Calculated properties

Crystal & Space group & System & Theory & Result \\
\hline
As1 Ga1 & - & Bi on the Ga site (Bi$_\text{Ga}$), charge state +2 & DFT-r2SCAN & Bader charge of As (mean over 4 atoms 2.7 Å from the defect's centre) -0.54 e; Bader charge of Ga (mean over 11 atoms 4.1 Å from the defect's centre) 0.66 e \\
CuAu-I ordered InGaAs$_{2}$ & No. 115 & Pd on the Ga site (Pd$_\text{Ga}$), In and Ga in alternate (001) planes (the real alloy is mostly random), charge +1, atom: As with 1 Pd at 2.47 Å, 1 Ga at 2.49 Å and 2 In at 2.64 to 2.65 Å, 2.5 Å from the defect & DFT-r2SCAN & Bader charge of As (ground state) -0.44 e \\